Ra₃SrTi₄O₁₂ (I4mm)
functional: r2SCAN+rVV10
density: 7.25 g/cm³
energy above competing phases: 16 meV/atom
cohesive energy: 6.44 eV/atom

In₆Al₇(0001) surface (R3̄m)
functional: DFT-r2SCAN
remark: on the first side of (0001), nearest to Al
barrier to splitting adsorbed NH3 in r2SCAN: 1.46 eV
barrier to splitting gaseous NH3 in r2SCAN: 1.06 eV
transition-state energy for splitting NH3 in r2SCAN: 1.061 eV

Zr4AsTe5 (C2/m), (001) surface
functional: r2SCAN+rVV10
surface energy: 0.5 J/m2

Zr2ZnGa2 (P4/mbm), (100) surface
functional: DFT-r2SCAN
work function: 4.2 eV

zirconium(IV) pyrophosphate (ZrP₂O₇) (Pnnm)
functional: DFT-r2SCAN
energy of formation: -2.8 eV/atom

Na₅P₃O₁₀·6H₂O (P1̄)
functional: DFT-r2SCAN
volume: 10 Å³/atom

chalcopyrite cadmium germanium diphosphide
functional: evGW0
calculated band gap: 1.7 eV
lab value: band gap = 1.8 eV (chalcopyrite, 298 K)

GaBP₂ (I4̄2d)
functional: DFT-r2SCAN
volume: 15 Å³/atom

MnFeB₂(111) surface (Amm2)
functional: DFT-r2SCAN
adsorption energy of F by r2SCAN: -0.235 eV

MgZn₂O₃ (Cmc2₁)
functional: HSEsol
volume: 12 Å³/atom

Rb₂SiSeS₂ (C2/m)
functional: DFT-HSE06
calculated band gap: 3.6 eV

Sc3ZrN3 (I-43m), interstitial O
functional: DFT-r2SCAN
remark: with one N atom pushed out of its site, with the framework broken
binding energy of one added O atom: 6.57 eV